Simulation summary

Zr5Al [Cmmm, #65] by PET-MAD-S 1.6 (machine-learned potential) -> bulk modulus B0 84 GPa
LaPdSi [I41md, #109] by DFT-PBEsol -> bulk modulus B0 103 GPa
CaAu2Ga3 [P6/mmm] by PET-MAD-S 1.6 (machine-learned potential) -> bulk modulus B0 72 GPa
BaY2O3 [C2/m, #12] by DFT-r2SCAN -> bulk modulus B0 96 GPa
Mg2Cd2HgSeTe4 [Cm] by PET-OMAD-S (machine-learned potential) -> bulk modulus B0 39 GPa
V4ZnGeC2 [P-6m2, #187] by DFT-PBEsol -> bulk modulus B0 186 GPa
Ti8In [I4/mmm, #139] by DFT-PBEsol -> bulk modulus B0 115 GPa
AlZrZn2 [P4/mmm, #123] by DFT-PBEsol -> bulk modulus B0 102 GPa